Q: What does r2SCAN give for V3PtB4 [Pmmm, orthorhombic]?
A: The Pt atomic magnetic moment μ(Pt) is 0.19 μ_B.